LDA predicts that the (100) surface of In2Ga2S5Se in C2 (slab thickness = 18.6 Å) (remark: doubtful: it includes the strain energy of another functional's geometry) has a γ_surf of 0.40 J/m2.